Computed values

Formula	Case	Method	Remark	Result
OH-terminated a-MoO3 (4.1 OH/nm²) as a model for molybdenum native oxide	MoO2Cl2 adsorbed on a full inhibitor layer of butanethiol (bound by BuSH + OH* → C4H9S* + H2O; 4.1 per nm²), 1.46 nm² cell	r2SCAN+rVV10	one patch of a glass that a learned potential made	d_min(O_molecule–H_inhibitor) 2.43 Å; precursor Mo height above the top non-hydrogen atom of the undisturbed layer -1.2 Å; total Bader charge of the adsorbed molecule -0.02 e
bare ruthenium(0001)	MoO2Cl2 adsorbed on a full inhibitor layer of acetic acid (bound by AcOH → C2H3O2* + ½ H2; 7.6 per nm²), 1.57 nm² cell	r2SCAN+rVV10	the adsorbed precursor is ionized, so this holds only at about one per cell	d_min(O_molecule–H_inhibitor) 2.48 Å; precursor Mo height above the top non-hydrogen atom of the undisturbed layer 3.3 Å; total Bader charge of the adsorbed molecule -0.44 e
bare Mo(110)	Mo(CO)6 adsorbed on a full inhibitor layer of ethanethiol (bound by EtSH → C2H5S* + ½ H2; 5.9 per nm²), less one molecule per cell,, 1.54 nm² cell	r2SCAN+rVV10	-	d_min(O_molecule–H_inhibitor) 2.53 Å; precursor Mo height above the top non-hydrogen atom of the undisturbed layer 2.1 Å; total Bader charge of the adsorbed molecule -0.17 e
bare Cu(111)	tetraisopropoxohafnium adsorbed on a full inhibitor layer of aniline (bound by aniline → C6H6N* + ½ H2; 5.4 per nm²), less one molecule per cell,, 1.48 nm² cell	r2SCAN+rVV10	-	d_min(O_molecule–H_inhibitor) 2.35 Å; precursor Hf height above the top non-hydrogen atom of the undisturbed layer 3.5 Å; total Bader charge of the adsorbed molecule 0.00 e
bare tungsten(110)	Mo(CO)6 adsorbed on a full inhibitor layer of methanesulfonic acid (bound by MeSO3H → CH3SO3* + ½ H2; 6.1 per nm²), 1.48 nm² cell	r2SCAN+rVV10	-	d_min(O_molecule–H_inhibitor) 2.61 Å; precursor Mo height above the top non-hydrogen atom of the undisturbed layer 3.9 Å; total Bader charge of the adsorbed molecule -0.06 e
bare TiN(100)	RuO4 adsorbed on a full inhibitor layer of ethanethiol (bound by EtSH → C2H5S* + ½ H2; 5.0 per nm²), 1.78 nm² cell	r2SCAN+rVV10	the adsorbed precursor is ionized, so this holds only at about one per cell	d_min(O_molecule–H_inhibitor) 2.46 Å; precursor Ru height above the top non-hydrogen atom of the undisturbed layer 1.5 Å; total Bader charge of the adsorbed molecule -0.45 e